Calculated properties

* AlBNAs (space group P3m1), lattice fixed to that of AlBNP: rev-vdW-DF2 (remark: doubtful) avg. Fermi velocity v$_F$ 10.12 10⁵ m/s
* CoGe3 (space group P42/mnm): PBEsol (remark: doubtful: it includes the strain energy of another functional's geometry) formation energy 0.0 eV per atom
* Ti$_2$GeO$_6$ (space group C222): r2SCAN volume per atom 19 Å^3/atom
* TlI, sheet: r2SCAN computed direct band gap 3.202 eV